Calculated properties

CH3Br (space group P21/c), lattice parameters set to CH3Cl values / HSEsol / theoretical band gap Eg 5.66 eV
C2H4N2S2 (space group P21/c) / HSE06+D3 / a-axis lattice constant 3.986 Å / unit cell dimension b 7.835 Å / c-axis lattice parameter 8.403 Å / crystal density 1.596 g cm⁻³ / nearest-neighbor distance averaged over all atoms 1.175 Å / angle between the a and c axes of the conventional cell 107.6 degrees
Ca2LuRuO6 (space group C2/m) / SevenNet-0 (machine-learned potential) (remark: without LO-TO splitting) / highest-frequency Γ mode without LO–TO splitting 709 cm^-1
MgTiAu4 (space group Cmmm) / MS-PBEl / density of states within about 0.2 eV of the Fermi energy 0.339 states/eV per atom
Pb2FeH6 (space group Fm-3m) / DFT-PBEsol / ΔHf 0.12 eV atom⁻¹
Na2SrBe2F8 (space group R-3m), +1.2% shear strain between [11-20] and [1-100] / DD-PBE0 / theoretical band gap Eg 13.05 eV
Al2O3 (space group Pnma) / DD-RSH-CAM / theoretical Eg^dir 7.999 eV [expt.: Al2O3 (α (sapphire), R-3c): band gap 8.8 eV]
Sn2Se3 (space group R-3m) / DFT (LDA) (remark: doubtful: it includes the strain energy of another functional's geometry) / ΔHf -0.35 eV atom⁻¹